{"formula": "N(CH3)4⁺-assisted Ge–Si cleavage by aqueous OH⁻ in the Ge(SiH3)3-SiH3 model of SiGe", "case": "3 further explicit waters, etchant at 1 mol/L, its parts already together, direct path with no adduct", "xc": "r2SCAN-D4/SMD//B3LYP-D4", "remark": "this method missed its lab check; ωB97M-V's barriers for Ge and SiGe are far above those from measured etch rates", "activation free energy at 25 °C (largest rise from the reactants or any earlier minimum) [kJ mol⁻¹]": 119.9, "log10(k_Eyring/s⁻¹) per bond at 25 °C with 1 mol/L pre-associated etchant": -8.2}
{"formula": "the aqueous cleavage of the Ge-Si bond of Ge(OH)2-Si on an edge of a ten-atom cage cut from silicon and capped with H, as on a (100) face, with Si elsewhere (a cluster model of SiGe) by water", "case": "3 further explicit waters, in pure water, direct path with no adduct", "xc": "ωB97M-V/C-PCM//B3LYP-D4", "remark": "this method missed its lab check; rough, as its top isn't a saddle; ωB97M-V's barriers for Ge and SiGe are far above those from measured etch rates", "activation free energy at 25 °C (largest rise from the reactants or any earlier minimum) [kJ mol⁻¹]": 137.5, "log10 of the Eyring rate constant per bond (s⁻¹) in pure water at 25 °C": -11.3}
{"formula": "oxidation of the Si-Si bond of Si(OH)-Si by H2O2 with NH3 in water, at a corner of a ten-atom silicon cage capped with H as on a (111) face (cluster model)", "case": "3 further explicit waters, etchant at 1 mol/L, its parts already together, multistep oxidation", "xc": "ωB97M-V/SMD//B3LYP-D4", "remark": "this method missed its lab check; rough, as its top isn't a saddle", "activation free energy at 25 °C (largest rise from the reactants or any earlier minimum) [kJ mol⁻¹]": 59.3, "log10(k_Eyring/s⁻¹) per bond at 25 °C with 1 mol/L pre-associated etchant": 2.4}
{"formula": "reaction of the F⁻ anion with Sc(OH)F(H2O)–OSc(OH)2(H2O) (model compound for Sc2O3) that cleaves the Sc–O linkage in water", "case": "3 further explicit waters, etchant at 1 mol/L, an alternative to the lowest path found, a path on which the metal first binds the new group", "xc": "PBE0-D3(BJ)/SMD//B3LYP-D4", "remark": "this method missed its lab check; the metal has fewer neighbors than in many solids, so may react far more easily than its film; the metal may hold too few waters; ωB97M-V's barriers on metals are below measured ones; forms with a further bridge, which can be much lower, were left out", "activation free energy at 25 °C (largest rise from the reactants or any earlier minimum) [kJ mol⁻¹]": 39.8}
{"formula": "Si–O bond cleavage in the low-k organosilicate cluster model Si(OSiH3)(CH3)2–OSiH3 by F⁻ with NH4⁺ in aqueous solution", "case": "3 further explicit waters, etchant at 1 mol/L, its parts already together, associative path", "xc": "ωB97M-V/SMD//B3LYP-D4", "remark": "this method missed its lab check", "activation free energy at 25 °C (largest rise from the reactants or any earlier minimum) [kJ mol⁻¹]": 78.0, "log10(k_Eyring/s⁻¹) per bond at 25 °C with 1 mol/L pre-associated etchant": -0.9}
{"formula": "Si-F acid hydrolysis of Si(SiH3)3-F with H3O⁺ (halogen-etched Si cluster model, aqueous)", "case": "2 further explicit waters, etchant at 1 mol/L, direct path with no adduct", "xc": "DLPNO-CCSD(T)/CBS//B3LYP-D4 plus ωB97M-V/SMD solvation", "remark": "this method missed its lab check; probably too high, as the hydronium must stay beside the bond", "activation free energy at 25 °C (largest rise from the reactants or any earlier minimum) [kJ mol⁻¹]": 89.3, "log10 of the Eyring rate constant per bond (s⁻¹) at 25 °C and 1 M etchant": -2.8}
{"formula": "aqueous cleavage of the Zn-O bond of Zn(OH)(H2O)2-OIn(OH)2(H2O) (a cluster model of an oxide of In, Ga, Zn or Sn, such as IGZO or ITO) by H2O2 (keeping its O-O bond)", "case": "3 further explicit waters, etchant at 1 mol/L, a path on which the metal first binds the new group", "xc": "ωB97M-V/C-PCM//B3LYP-D4", "remark": "this method missed its lab check; the metal has fewer neighbors than in many solids, so may react far more easily than its film; the metal may hold too few waters; ωB97M-V's barriers on metals are below measured ones; forms with a further bridge, which can be much lower, were left out", "activation free energy at 25 °C (largest rise from the reactants or any earlier minimum) [kJ mol⁻¹]": 32.5, "log10 of the Eyring rate constant per bond (s⁻¹) at 25 °C and 1 M etchant": 7.1}
{"formula": "aqueous Ge–O bond-breaking reaction between H2O and Ge(OH)F2-OSiH3 (a molecular model of the oxide of SiGe)", "case": "3 further explicit waters, in pure water, an alternative to the lowest path found, associative path", "xc": "LC-ωPBE-D3(BJ)/SMD//B3LYP-D4", "remark": "this method missed its lab check; rough, as a constrained structure stands in for a saddle", "activation free energy at 25 °C (largest rise from the reactants or any earlier minimum) [kJ mol⁻¹]": 31.8}
{"formula": "oxidation of the Si-Si bond of Si(OH)-Si by ClO⁻ in water, at a corner of a ten-atom silicon cage capped with H as on a (111) face (cluster model)", "case": "3 further explicit waters, etchant at 1 mol/L, an alternative to the lowest path found, multistep oxidation", "xc": "r2SCAN-D4/SMD//B3LYP-D4", "remark": "this method missed its lab check; only the oxidant's O transfer was searched, and its Cl transfer may be much faster", "activation free energy at 25 °C (largest rise from the reactants or any earlier minimum) [kJ mol⁻¹]": 39.5}
{"formula": "reaction of HCl with WO2(OH)–OWO2OH (model compound for WO3) that cleaves the W–O linkage in aqueous solution", "case": "3 further explicit waters, etchant at 1 mol/L, its parts already together, a path on which the metal first binds the new group", "xc": "ωB97M-V/SMD//B3LYP-D4", "remark": "this method missed its lab check; the metal has fewer neighbors than in many solids, so may react far more easily than its film; the metal may hold too few waters; ωB97M-V's barriers on metals are below measured ones; forms with a further bridge, which can be much lower, were left out", "activation free energy at 25 °C (largest rise from the reactants or any earlier minimum) [kJ mol⁻¹]": 46.7, "log10(k_Eyring/s⁻¹) per bond at 25 °C with 1 mol/L pre-associated etchant": 4.6}
{"formula": "SiF3-SiF3 as a silicon cluster model, Si-Si bond oxidized by H2O2(aq)", "case": "3 further explicit waters, etchant at 1 mol/L, multistep oxidation", "xc": "ωB97M-V/SMD//B3LYP-D4", "remark": "this method missed its lab check", "activation free energy at 25 °C (largest rise from the reactants or any earlier minimum) [kJ mol⁻¹]": 26.6, "log10 of the Eyring rate constant per bond (s⁻¹) at 25 °C and 1 M etchant": 8.1}
{"formula": "reaction Si(C(CH3)3)(OH)2-OSiH3 + HF in water that cleaves the Si-O bond (cluster model of low-k film or silane monolayer)", "case": "3 further explicit waters, etchant at 1 mol/L, associative path", "xc": "ωB97M-V/C-PCM//B3LYP-D4", "remark": "this method missed its lab check", "activation free energy at 25 °C (largest rise from the reactants or any earlier minimum) [kJ mol⁻¹]": 85.7, "log10 of the Eyring rate constant per bond (s⁻¹) at 25 °C and 1 M etchant": -2.2}
{"formula": "Si etch reaction in which HF2⁻(aq) accompanied by NH4⁺(aq) cleaves the Si-Si bond of the model cluster SiH2F-SiH3", "case": "3 further explicit waters, etchant at 1 mol/L, its parts already together, associative path", "xc": "LC-ωPBE-D3(BJ)/SMD//B3LYP-D4", "remark": "this method missed its lab check", "activation free energy at 25 °C (largest rise from the reactants or any earlier minimum) [kJ mol⁻¹]": 89.2, "log10(k_Eyring/s⁻¹) per bond at 25 °C with 1 mol/L pre-associated etchant": -2.8}
{"formula": "H3PO4-mediated Ge–O cleavage of Ge(OH)3-OSiH3 in water (cluster model for the oxide of SiGe)", "case": "no further explicit waters, etchant at 1 mol/L, associative path", "xc": "LC-ωPBE-D3(BJ)/SMD//B3LYP-D4", "remark": "this method missed its lab check", "activation free energy at 25 °C (largest rise from the reactants or any earlier minimum) [kJ mol⁻¹]": 45.1, "log10 of the Eyring rate constant per bond (s⁻¹) at 25 °C and 1 M etchant": 4.9}
{"formula": "aqueous HO2⁻ oxidizing the Si-Si bond of the silicon model cluster SiH3-SiH3", "case": "no further explicit waters, etchant at 1 mol/L, an alternative to the lowest path found, multistep oxidation", "xc": "DLPNO-CCSD(T)/CBS//B3LYP-D4 plus ωB97M-V/SMD solvation", "remark": "this method missed its lab check; with so few waters the barrier may be far off", "activation free energy at 25 °C (largest rise from the reactants or any earlier minimum) [kJ mol⁻¹]": 31.3}
{"formula": "Ge(OH)3-OH + OH⁻ in water (Ge-O bond cleavage)", "case": "3 further explicit waters, etchant at 1 mol/L, associative path", "xc": "ωB97M-V/SMD//B3LYP-D4", "remark": "this method missed its lab check", "activation free energy at 25 °C (largest rise from the reactants or any earlier minimum) [kJ mol⁻¹]": 43.4, "log10 of the Eyring rate constant per bond (s⁻¹) at 25 °C and 1 M etchant": 5.2, "dilute-limit log k at 25 °C (k = second-order Eyring rate constant per bond in M⁻¹ s⁻¹)": 8.0}
{"formula": "the aqueous cleavage of the Si-O bond of Si(OH)3-OB(OH)2 (a cluster model of borosilicate glass) by HF with HCl", "case": "3 further explicit waters, etchant at 1 mol/L, its parts already together, associative path", "xc": "LC-ωPBE-D3(BJ)/SMD//B3LYP-D4", "remark": "this method missed its lab check", "activation free energy at 25 °C (largest rise from the reactants or any earlier minimum) [kJ mol⁻¹]": 56.9, "log10(k_Eyring/s⁻¹) per bond at 25 °C with 1 mol/L pre-associated etchant": 2.8}
{"formula": "aq. H2O2 oxidation of Si(GeH3)(OH)2-GeH3 (Si-Ge bond, SiGe cluster model)", "case": "6 further explicit waters, etchant at 1 mol/L, multistep oxidation", "xc": "PBE0-D3(BJ)/SMD//B3LYP-D4", "remark": "this method missed its lab check; ωB97M-V's barriers for Ge and SiGe are far above those from measured etch rates", "activation free energy at 25 °C (largest rise from the reactants or any earlier minimum) [kJ mol⁻¹]": 67.5, "log10 of the Eyring rate constant per bond (s⁻¹) at 25 °C and 1 M etchant": 1.0}
{"formula": "the aqueous cleavage of the Si-O bond of Si(OH)F2-OSiH3 (a cluster model of SiO2) by F⁻", "case": "4 further explicit waters, etchant at 1 mol/L, an alternative to the lowest path found, associative path", "xc": "DLPNO-CCSD(T)/CBS//B3LYP-D4 plus ωB97M-V/SMD solvation", "remark": "this method missed its lab check; the vibrations don't confirm a saddle", "activation free energy at 25 °C (largest rise from the reactants or any earlier minimum) [kJ mol⁻¹]": 74.6}
{"formula": "the aqueous oxidation of the Ga-P bond of Ga(OH)2(H2O)-PH2 (a cluster model of GaP) by H2O2", "case": "4 further explicit waters, etchant at 1 mol/L, multistep oxidation", "xc": "r2SCAN-D4/SMD//B3LYP-D4", "remark": "this method missed its lab check; the metal has fewer neighbors than in many solids, so may react far more easily than its film; the metal may hold too few waters; ωB97M-V's barriers on metals are below measured ones", "activation free energy at 25 °C (largest rise from the reactants or any earlier minimum) [kJ mol⁻¹]": 59.3, "log10 of the Eyring rate constant per bond (s⁻¹) at 25 °C and 1 M etchant": 2.4}
{"formula": "acid hydrolysis of the Si–O bond in the SiO2 cluster model Si(OH)2F-OSi(OH)3 by aqueous H3O⁺", "case": "1 further explicit water, etchant at 1 mol/L, associative path", "xc": "DLPNO-CCSD(T)/CBS//B3LYP-D4 plus ωB97M-V/SMD solvation", "remark": "this method missed its lab check; with so few waters the barrier may be far off", "activation free energy at 25 °C (largest rise from the reactants or any earlier minimum) [kJ mol⁻¹]": 95.2, "log10 of the Eyring rate constant per bond (s⁻¹) at 25 °C and 1 M etchant": -3.9}
{"formula": "wet-etch acid hydrolysis of the Si-C bond of SiF3-CH2NH2 by H3O⁺ in water (cluster model of a low-κ film as made or after plasma)", "case": "3 further explicit waters, etchant at 1 mol/L, associative path", "xc": "DLPNO-CCSD(T)/CBS//B3LYP-D4 plus ωB97M-V/SMD solvation", "remark": "this method missed its lab check", "activation free energy at 25 °C (largest rise from the reactants or any earlier minimum, on or off the pathway) [kJ mol⁻¹]": 133.5, "log10 of the Eyring rate constant per bond (s⁻¹) at 25 °C and 1 M etchant": -10.6}
{"formula": "SiH(SiH3)2-SiH3 + HO2⁻ reaction in water (Si–Si bond oxidation, silicon cluster model)", "case": "4 further explicit waters, etchant at 1 mol/L, multistep oxidation", "xc": "PBE0-D3(BJ)/SMD//B3LYP-D4", "remark": "this method missed its lab check", "activation free energy at 25 °C (largest rise from the reactants or any earlier minimum) [kJ mol⁻¹]": 46.0, "log10 of the Eyring rate constant per bond (s⁻¹) at 25 °C and 1 M etchant": 4.7}
{"formula": "aqueous cleavage of the Si-H bond of SiF3-H by F⁻ with NH4⁺", "case": "3 further explicit waters, etchant at 1 mol/L, its parts already together, an alternative to the lowest path found, associative path", "xc": "ωB97M-V/C-PCM//B3LYP-D4", "remark": "this method missed its lab check; rough, as a constrained structure stands in for a saddle", "activation free energy at 25 °C (largest rise from the reactants or any earlier minimum) [kJ mol⁻¹]": 75.0}
{"formula": "Si–Si bond rupture in aqueous medium with HF2⁻ as the etching species (silicon represented by the cluster SiH2(SiH3)–SiH3)", "case": "4 further explicit waters, etchant at 1 mol/L, associative path", "xc": "LC-ωPBE-D3(BJ)/SMD//B3LYP-D4", "remark": "this method missed its lab check", "activation free energy at 25 °C (largest rise from the reactants or any earlier minimum) [kJ mol⁻¹]": 116.8, "log10 of the Eyring rate constant per bond (s⁻¹) at 25 °C and 1 M etchant": -7.7}
{"formula": "wet-etch step in which aqueous HF2⁻ breaks the Ge-O bond of the GeO2 cluster model GeF3-OGe(OH)3", "case": "3 further explicit waters, etchant at 1 mol/L, an alternative to the lowest path found, associative path", "xc": "r2SCAN-D4/SMD//B3LYP-D4", "remark": "this method missed its lab check; rough, as a constrained structure stands in for a saddle", "activation free energy at 25 °C (largest rise from the reactants or any earlier minimum) [kJ mol⁻¹]": 56.3}
{"formula": "Ge–Si oxidation by ClO⁻(aq) in SiGe modeled as the GeH2(OH)-SiH3 cluster", "case": "3 further explicit waters, etchant at 1 mol/L, multistep oxidation", "xc": "r2SCAN-D4/SMD//B3LYP-D4", "remark": "this method missed its lab check; only the oxidant's O transfer was searched, and its Cl transfer may be much faster; ωB97M-V's barriers for Ge and SiGe are far above those from measured etch rates", "activation free energy at 25 °C (largest rise from the reactants or any earlier minimum) [kJ mol⁻¹]": 43.8, "log10 of the Eyring rate constant per bond (s⁻¹) at 25 °C and 1 M etchant": 5.1}
{"formula": "aqueous cleavage of the Si-O bond of Si(OH)3-OH by water (helped by NH4⁺)", "case": "3 further explicit waters, etchant at 1 mol/L, an alternative to the lowest path found, associative path", "xc": "PBE0-D3(BJ)/SMD//B3LYP-D4", "remark": "this method missed its lab check", "activation free energy at 25 °C (largest rise from the reactants or any earlier minimum) [kJ mol⁻¹]": 85.7}
{"formula": "aqueous F⁻ attack on cluster-modeled low-k organosilicate (Si(CH3)(OH)2-OSiH3) with Si-O bond rupture", "case": "6 further explicit waters, etchant at 1 mol/L, associative path", "xc": "LC-ωPBE-D3(BJ)/SMD//B3LYP-D4", "remark": "this method missed its lab check", "activation free energy at 25 °C (largest rise from the reactants or any earlier minimum) [kJ mol⁻¹]": 65.8, "log10 of the Eyring rate constant per bond (s⁻¹) at 25 °C and 1 M etchant": 1.3}
{"formula": "the aqueous cleavage of the Si-O bond of SiF3-OZr(OH)3 (a cluster model of a silicate of Zr) by acid hydrolysis with H3O⁺", "case": "3 further explicit waters, etchant at 1 mol/L, associative path", "xc": "PBE0-D3(BJ)/SMD//B3LYP-D4", "remark": "this method missed its lab check; the metal has fewer neighbors than in many solids, so may react far more easily than its film; the metal may hold too few waters; forms with a further bridge, which can be much lower, were left out", "activation free energy at 25 °C (largest rise from the reactants or any earlier minimum) [kJ mol⁻¹]": 57.1, "log10 of the Eyring rate constant per bond (s⁻¹) at 25 °C and 1 M etchant": 2.8}
{"formula": "aq. H2O2 oxidation of GeH2(SiH3)-SiH3 (Ge-Si bond, SiGe cluster model)", "case": "2 further explicit waters, etchant at 1 mol/L, an alternative to the lowest path found, one-step oxidation", "xc": "ωB97M-V/C-PCM//B3LYP-D4", "remark": "this method missed its lab check; ωB97M-V's barriers for Ge and SiGe are far above those from measured etch rates", "activation free energy at 25 °C (largest rise from the reactants or any earlier minimum) [kJ mol⁻¹]": 155.7}
{"formula": "Si-H cleavage reaction between F⁻(aq) and the SiH(GeH3)(OH)-H cluster model of SiGe", "case": "3 further explicit waters, etchant at 1 mol/L, associative path", "xc": "LC-ωPBE-D3(BJ)/SMD//B3LYP-D4", "remark": "this method missed its lab check; rough, as its top isn't a saddle", "activation free energy at 25 °C (largest rise from the reactants or any earlier minimum) [kJ mol⁻¹]": 93.3, "log10 of the Eyring rate constant per bond (s⁻¹) at 25 °C and 1 M etchant": -3.6}